{"compound": "Rh", "space_group": "Fm3̄m", "system": "(110)[11̄0] shear loading, all other σ_ij = 0", "method": "DFT-r2SCAN", "remark": "run without spin, though a magnetic state lies lower at the highest stress; past the first instability in r2SCAN", "shortest Rh–Rh bond length at peak stress among bonds present in the unstrained crystal [Å]": 2.59, "max. Rh-Rh interatomic distance at max. stress (zero-strain neighbor list) [Å]": 2.88}